| Formula | Space group | Theory | Result |
|---|---|---|---|
| La2Pd4CuP3 | P-4m2 | r2SCAN meta-GGA | ħω_p (intraband, unscreened) 3.50 eV; lowest unscreened intraband plasma energy over electric-field directions 1.96 eV; position of the lowest plasmon resonance 13.81 eV; solar-weighted absorptance of an optically thick sample 50 %; visible transmittance T_vis at a film thickness of 10 nm 35 %; spectral width of the indefinite-permittivity range 0.00 eV |
| gamma2-Cr5Al8 | - | r2SCAN meta-GGA | ħω_p (intraband, unscreened) 1.51 eV; position of the lowest plasmon resonance 17.55 eV; solar-weighted absorptance of an optically thick sample 42 %; visible transmittance T_vis at a film thickness of 10 nm 17 %; spectral width of the indefinite-permittivity range 0.00 eV; average imaginary part of the interband relative permittivity (800–2500 nm) 48 |
| Pd7Pt2Ga2 | Imm2 | r2SCAN meta-GGA | ħω_p (intraband, unscreened) 3.34 eV; lowest unscreened intraband plasma energy over electric-field directions 2.93 eV; plasmonic FOM (−Re ε/Im ε) at 633 nm 0.50; solar-weighted absorptance of an optically thick sample 33 %; visible transmittance T_vis at a film thickness of 10 nm 23 %; spectral width of the indefinite-permittivity range 0.00 eV |
| LaYCuAg | F-43m | r2SCAN meta-GGA | ħω_p (intraband, unscreened) 4.77 eV; position of the lowest plasmon resonance 4.98 eV; photon-energy span of the clear window above the plasmon 0.00 eV; plasmonic FOM (−Re ε/Im ε) at 633 nm 0.59; solar-weighted absorptance of an optically thick sample 41 %; visible transmittance T_vis at a film thickness of 10 nm 49 % |
| La2PtAg | P4/mmm | r2SCAN meta-GGA | ħω_p (intraband, unscreened) 5.15 eV; lowest unscreened intraband plasma energy over electric-field directions 4.89 eV; position of the lowest plasmon resonance 10.75 eV; solar-weighted absorptance of an optically thick sample 44 %; visible transmittance T_vis at a film thickness of 10 nm 29 %; spectral width of the indefinite-permittivity range 0.00 eV |
| Y2ZrIr4Ga3 | P-4m2 | r2SCAN meta-GGA | ħω_p (intraband, unscreened) 3.12 eV; lowest unscreened intraband plasma energy over electric-field directions 2.03 eV; position of the lowest plasmon resonance 14.67 eV; solar-weighted absorptance of an optically thick sample 48 %; visible transmittance T_vis at a film thickness of 10 nm 26 %; spectral width of the indefinite-permittivity range 0.00 eV |
| Ba2Mg4In3Sn | P-4m2 | r2SCAN meta-GGA | ħω_p (intraband, unscreened) 4.02 eV; lowest unscreened intraband plasma energy over electric-field directions 2.76 eV; position of the lowest plasmon resonance 10.48 eV; plasmonic FOM (−Re ε/Im ε) at 633 nm 0.07; solar-weighted absorptance of an optically thick sample 41 %; visible transmittance T_vis at a film thickness of 10 nm 28 % |
| Zr4Mn7Ge6 | Im-3m | r2SCAN meta-GGA | ħω_p (intraband, unscreened) 2.34 eV; position of the lowest plasmon resonance 17.90 eV; solar-weighted absorptance of an optically thick sample 45 %; visible transmittance T_vis at a film thickness of 10 nm 28 %; average imaginary part of the interband relative permittivity (800–2500 nm) 38 |